DFT results

According to r²SCAN, a sodium interstitial in ordered Mg₀.₂₅Zn₀.₇₅Se (No. 215) (an ordered alloy) has a net atomic charge of Na from Bader analysis, defect charge state +1 of 0.82 e.

At the r²SCAN level, a vacant Zn site at the Zn-core 30° Shockley partial dislocation in zinc monoselenide (No. 216) (Burgers vector 1/6⟨112⟩, line along ⟨110⟩, glide plane (111), core structure: glide set, unreconstructed, one defect per 16.0 Å of line) (remark: this method missed its lab check in Si; includes the potential of a charged line, which depends on the cell) shows an Eb to the dislocation (q = -2, Eb > 0 attractive) of 1.72 eV.